Calculated properties

When cubic AlWMoNi (space group F-43m) is calculated with DFT (PBE), the theoretical electronic band gap is 0.00 eV.
When tetragonal ordered Hf0.5Zr0.5O2 (space group I41/a) is calculated with PBE0@PBE, the theoretical electronic band gap is 6.98 eV.
We ran DFT (PBEsol) on Pb3SSe2 (space group C2/m) (+1.2% biaxial strain in the (001) plane) (remark: doubtful: it relaxed to a cell whose proportions differ from the given one's by over 8%) and found that its theoretical electronic band gap is 0.05 eV.
We ran DFT-LDA on tetragonal Ti4Nb3Al9 (space group P4/mmm) and found that its theoretical electronic band gap is 0.00 eV.
We ran DFT (PBE) on cubic Re (space group Fm-3m) and found that its theoretical electronic band gap is 0.00 eV. Measurements on Re (phase not stated) find a band gap of 0 eV (a metal, no gap).
We ran GW (G0W0 from PBEsol) on anatase TiO2 ([110] axis strained uniaxially by +2%) and found that its theoretical electronic band gap is 3.62 eV. In experiments on unstrained TiO2 (anatase, I41/amd), the band gap is 3.2 eV.
When trigonal WSeTe (space group P3m1) (at a pressure of 2 GPa) is calculated with r2SCAN meta-GGA, the theoretical electronic band gap is 0.00 eV.
We ran GFN1-xTB (tight binding) on monoclinic ordered W0.5Mo0.5S0.25Se1.75 (space group Pm) (+4.5% (001) biaxial strain, out-of-plane dimension fixed) (remark: doubtful: it relaxed to a cell whose proportions differ from the given one's by over 8%) and found that its theoretical electronic band gap is 0.54 eV.